Computed values

Mn3F8 [P21/c], double counting: following, bands: r2scan, kelvin: 600 by r2SCAN+DMFT at 600 K => relative contribution of one type of magnetic ion to the states at the poorer band edge (DMFT) 84 %
LuNiO3 [P21/c] by PBEsol+DMFT at 600 K => relative contribution of one type of magnetic ion to the states at the poorer band edge (DMFT) 12 %
Gd3RuO7 [Cmc21] by PBEsol+DMFT at 600 K => relative contribution of one type of magnetic ion to the states at the poorer band edge (DMFT) 50 %
LuNiO2 [I41/amd], double counting: following, bands: pbesol, kelvin: 600 by PBEsol+DMFT at 600 K => relative contribution of one type of magnetic ion to the states at the poorer band edge (DMFT) 65 %